{"compound": "gas-phase reaction MoOCl4 + SiH4 → Mo(O)HCl3 + SiH3Cl", "method": "transition-state theory on r2SCAN-D4//PBE0-D3(BJ)", "remark": "not checked against measurements", "lg(k′/s⁻¹) at 200 °C and 100 Pa coreactant partial pressure, pseudo-first-order": -6.0, "lg(k′/s⁻¹) at 300 °C and 100 Pa coreactant partial pressure, pseudo-first-order": -4.4, "lg(k′/s⁻¹) at 400 °C and 100 Pa coreactant partial pressure, pseudo-first-order": -3.3}
{"compound": "precursor complex in the gas-phase ligand metathesis of SnCl2 with Al(CH3)3 giving Sn(CH3)Cl and Al(CH3)2Cl", "system": "singlet", "method": "ωB97M-V//ωB97X-D3(BJ)", "remark": "not checked against measurements", "enthalpy change from the free reactants at 298 K [kJ/mol]": -15.1}
{"compound": "gaseous Ta(NH2)", "system": "name: amidotantalum", "method": "PBE0-D3(BJ)//ωB97X-D3(BJ)", "remark": "not checked against measurements; not a one-electron transition, so may not be a spectrum's first strong band", "ionisation energy (vertical) [eV]": 6.81}
{"compound": "interstitial O in amorphous In-Ga-Zn-O with an In:Ga:Zn atomic ratio of 4:1:1", "system": "at a site where it rests at charge 0 as a peroxide ion, with O bonded to Ga at 1.89 Å, In at 2.26 Å, and O bonded to Zn at 1.98 Å, In at 2.21 Å, Ga at 2.21 Å", "method": "r2SCAN", "remark": "a learned potential made the glass; not checked against measurements, and a related check on crystals missed; a single hole may be bound too weakly; one site in one model; includes a lasting rearrangement of the glass", "(0/-1) charge transition level below the CBM [eV]": 1.14, "(-1/-2) charge transition level below the CBM [eV]": 0.63, "acceptor ionization energy (0/-1) [eV]": 0.20, "(-1/-2) charge transition level above the VBM [eV]": 0.71}